1. PdTi₃Ge₂Si₂ in Pm: revPBE volume 16.7 Å³/atom